Simulation summary

Within PBE+D3(BJ), S6 Sn2 Ti1 in P-3m1 (under biaxial strain of +0.8% in the (0001) plane) is found to have a conduction-band effective mass of 1.02 m0.

phenacite-type germanium nitride (under biaxial strain of -1.2% in the (0001) plane) was studied in WC, where its conduction-band effective mass equals 0.25 m0.

Within PBEsol, Cd5 S1 Te4 in R3m (remark: doubtful: the gap is so narrow that the bands may be inverted) is found to have a conduction-band effective mass of 0.05 m0.

In1 O3 Sc1 in P3m1 was studied in r²SCAN, where its conduction-band effective mass equals 0.37 m0.

Within r²SCAN, Ga1 In1 S3 in C2/m (under biaxial strain of +0.5% in the (001) plane) is found to have a conduction-band effective mass of 0.15 m0.

Ca1 Cl2 Cs2 H2 in P4/mmm was studied in LDA, where its conduction-band effective mass equals 1.15 m0.

Mo1 Se1 Te1 in P-6m2 was studied in PBE (remark: doubtful), where its conduction-band effective mass equals 0.73 m0.

Within PBE, Al1 Ga1 Lu2 O6 in C2/m is found to have a conduction-band effective mass of 0.38 m0.

Within rev-vdW-DF2, orthorhombic silicon diselenide (ε_biax = +3% in the (100) plane, all other strains zero) is found to have a conduction-band effective mass of 0.65 m0.

Within r2SCAN+D3(BJ), Na2CuBr3 in P-3m1 is found to have a conduction-band effective mass of 0.30 m0.

Within MS2, Cs2 Pb1 Se3 in C2/m (remark: doubtful) is found to have a conduction-band effective mass of 1.81 m0.

Li2 Nb1 O6 Ta1 in R-3 (under biaxial strain of +2% in the (0001) plane) was studied in PBEsol, where its conduction-band effective mass equals 0.60 m0.